1. Ta12Pt2AgAl (P2/m): MACE-MPA-0 (machine-learned potential) compression modulus 200 GPa
2. InGaAlAs₃ (No. 8): DFT (PBEsol) compression modulus 65 GPa
3. AgBi₂ (No. 11): MACE-MPA-0 (machine-learned potential) compression modulus 46 GPa
4. TaVN (No. 129): DFT (PBEsol) compression modulus 302 GPa
5. hafnium(IV) carbide (No. 194): DFT (PBEsol) compression modulus 200 GPa [experiment: HfC (Fm-3m): bulk modulus 241 GPa (298 K)]
6. Ga₃AsSb₂ (No. 44): r2SCAN meta-GGA compression modulus 59 GPa
7. Sr₂ZrPbO₆ (No. 12): SevenNet-0 (machine-learned potential) compression modulus 124 GPa
8. Hg2MgSTe2 (Imm2): DFT (PBEsol) compression modulus 44 GPa